Calculated properties

[PBEsol] Y5Al3C4 (P4/mbm), r2SCAN structure: ρ₀λ product along a (constant mean free path approximation) = 39.4 ×10⁻¹⁶ Ω m², ρλ along the c axis at constant λ = 20.8 ×10⁻¹⁶ Ω m², ρλ product (constant mean free path, from the direction-averaged conductivity) = 30.3 ×10⁻¹⁶ Ω m²
[r2SCAN] LiGe (I41/amd), geometry optimized at the r²SCAN level: ρ₀λ product along a (constant mean free path approximation) = 17.2 ×10⁻¹⁶ Ω m², ρλ along the c axis at constant λ = 21.1 ×10⁻¹⁶ Ω m², ρλ product (constant mean free path, from the direction-averaged conductivity) = 18.3 ×10⁻¹⁶ Ω m²
[HSE06] GaCaN (P4/nmm), geometry optimized at the r²SCAN level: ρ₀λ product along a (constant mean free path approximation) = 18.0 ×10⁻¹⁶ Ω m², ρλ along the c axis at constant λ = 132 ×10⁻¹⁶ Ω m², ρλ product (constant mean free path, from the direction-averaged conductivity) = 25.2 ×10⁻¹⁶ Ω m²
[LAK] MoRh2O6 (P42/mnm), geometry optimized at the r²SCAN level (remark: it has a gap, or nearly one, in some functional, so may be no metal): ρ₀λ product along a (constant mean free path approximation) = 132 ×10⁻¹⁶ Ω m², ρλ along the c axis at constant λ = 100 ×10⁻¹⁶ Ω m², ρλ product (constant mean free path, from the direction-averaged conductivity) = 119 ×10⁻¹⁶ Ω m²
[PBEsol] In2PdCa (Cmcm), at the r2SCAN equilibrium geometry, lattice constants ordered a < c < b: ρ₀λ product along a (constant mean free path approximation) = 15.7 ×10⁻¹⁶ Ω m², resistivity–mean free path product for transport along b, constant-λ approximation = 19.7 ×10⁻¹⁶ Ω m², ρλ along the c axis at constant λ = 12.2 ×10⁻¹⁶ Ω m², ρλ product (constant mean free path, from the direction-averaged conductivity) = 15.3 ×10⁻¹⁶ Ω m²
[PBEsol] InAgLi2 (F-43m), geometry optimized at the r²SCAN level: ρ₀λ product (constant mean free path approximation) = 9.80 ×10⁻¹⁶ Ω m²
[RPBE] L12 Rh3Hf (remark: not checked against measurements): ρ₀λ product (constant mean free path approximation) = 7.44 ×10⁻¹⁶ Ω m²
[HSE06] Hg2Ca (P6/mmm), geometry optimized at the r²SCAN level: ρ₀λ product along a (constant mean free path approximation) = 16.4 ×10⁻¹⁶ Ω m², ρλ along the c axis at constant λ = 13.4 ×10⁻¹⁶ Ω m², ρλ product (constant mean free path, from the direction-averaged conductivity) = 15.3 ×10⁻¹⁶ Ω m²
[HSE06] spinel CuRh2S4 (Fd-3m), r2SCAN structure: ρ₀λ product (constant mean free path approximation) = 24.3 ×10⁻¹⁶ Ω m²
[r2SCAN with spin–orbit coupling] LiAuSn (P63/mmc), r2SCAN structure: ρ₀λ product along a (constant mean free path approximation) = 15.8 ×10⁻¹⁶ Ω m², ρλ along the c axis at constant λ = 11.4 ×10⁻¹⁶ Ω m², ρλ product (constant mean free path, from the direction-averaged conductivity) = 14.0 ×10⁻¹⁶ Ω m²
[r2SCAN with spin–orbit coupling] Mg2Ba (P63/mmc), geometry optimized at the r²SCAN level: ρ₀λ product along a (constant mean free path approximation) = 18.2 ×10⁻¹⁶ Ω m², ρλ along the c axis at constant λ = 57.8 ×10⁻¹⁶ Ω m², ρλ product (constant mean free path, from the direction-averaged conductivity) = 23.6 ×10⁻¹⁶ Ω m²
[PBEsol] SrNiSi3 (I4mm), r2SCAN structure: ρ₀λ product along a (constant mean free path approximation) = 12.7 ×10⁻¹⁶ Ω m², ρλ along the c axis at constant λ = 22.5 ×10⁻¹⁶ Ω m², ρλ product (constant mean free path, from the direction-averaged conductivity) = 14.9 ×10⁻¹⁶ Ω m²
[HSE06] orthorhombic Cu3Ge, at the r2SCAN equilibrium geometry, lattice constants ordered a < c < b: ρ₀λ product along a (constant mean free path approximation) = 8.71 ×10⁻¹⁶ Ω m², resistivity–mean free path product for transport along b, constant-λ approximation = 9.29 ×10⁻¹⁶ Ω m², ρλ along the c axis at constant λ = 10.8 ×10⁻¹⁶ Ω m², ρλ product (constant mean free path, from the direction-averaged conductivity) = 9.52 ×10⁻¹⁶ Ω m²
[LAK] Heusler InCu2Sc (Fm-3m), geometry optimized at the r²SCAN level: ρ₀λ product (constant mean free path approximation) = 14.0 ×10⁻¹⁶ Ω m²
[LAK] Cu2BaSb2 (P4/nmm), geometry optimized at the r²SCAN level: ρ₀λ product along a (constant mean free path approximation) = 15.0 ×10⁻¹⁶ Ω m², ρλ along the c axis at constant λ = 55.1 ×10⁻¹⁶ Ω m², ρλ product (constant mean free path, from the direction-averaged conductivity) = 19.8 ×10⁻¹⁶ Ω m²
[r2SCAN] NiZrSb (Pnma), r2SCAN cell and atomic positions, with c > a > b: ρ₀λ product along a (constant mean free path approximation) = 15.4 ×10⁻¹⁶ Ω m², resistivity–mean free path product for transport along b, constant-λ approximation = 24.2 ×10⁻¹⁶ Ω m², ρλ along the c axis at constant λ = 29.5 ×10⁻¹⁶ Ω m², ρλ product (constant mean free path, from the direction-averaged conductivity) = 21.4 ×10⁻¹⁶ Ω m²
[PBEsol] Heusler AlHfPd2 (Fm-3m), geometry optimized at the r²SCAN level (remark: the lattice has imaginary phonons at 295 K in one or more functionals): ρ₀λ product (constant mean free path approximation) = 11.0 ×10⁻¹⁶ Ω m²
[r2SCAN] W (remark: not checked against measurements): ρ₀λ product (constant mean free path approximation) = 8.88 ×10⁻¹⁶ Ω m²
[HSE06] NbBe12 (I4/mmm), r2SCAN structure: ρ₀λ product along a (constant mean free path approximation) = 21.1 ×10⁻¹⁶ Ω m², ρλ along the c axis at constant λ = 11.3 ×10⁻¹⁶ Ω m², ρλ product (constant mean free path, from the direction-averaged conductivity) = 16.4 ×10⁻¹⁶ Ω m²
[PBEsol] AgCdSb (F-43m), r2SCAN structure (remark: without dispersion, so weakly bound layers or chains may lie too far apart): ρ₀λ product (constant mean free path approximation) = 16.0 ×10⁻¹⁶ Ω m²
[r2SCAN with spin–orbit coupling] YPt2B (P6222), r2SCAN structure: ρ₀λ product along a (constant mean free path approximation) = 92.3 ×10⁻¹⁶ Ω m², ρλ along the c axis at constant λ = 58.2 ×10⁻¹⁶ Ω m², ρλ product (constant mean free path, from the direction-averaged conductivity) = 77.3 ×10⁻¹⁶ Ω m²
[PBEsol] Ti2Rh (I4/mmm) (remark: not checked against measurements): ρ₀λ product along a (constant mean free path approximation) = 12.5 ×10⁻¹⁶ Ω m², ρλ along the c axis at constant λ = 20.4 ×10⁻¹⁶ Ω m², product of bulk resistivity and electron mean free path, averaged over current directions, with constant mean free path = 14.3 ×10⁻¹⁶ Ω m²
[LAK] YRu2Ge2 (I4/mmm), r2SCAN structure: ρ₀λ product along a (constant mean free path approximation) = 18.5 ×10⁻¹⁶ Ω m², ρλ along the c axis at constant λ = 10.6 ×10⁻¹⁶ Ω m², ρλ product (constant mean free path, from the direction-averaged conductivity) = 14.8 ×10⁻¹⁶ Ω m²
[r2SCAN with spin–orbit coupling] B11 AuTi, geometry optimized at the r²SCAN level: ρ₀λ product along a (constant mean free path approximation) = 11.2 ×10⁻¹⁶ Ω m², ρλ along the c axis at constant λ = 31.2 ×10⁻¹⁶ Ω m², ρλ product (constant mean free path, from the direction-averaged conductivity) = 14.2 ×10⁻¹⁶ Ω m²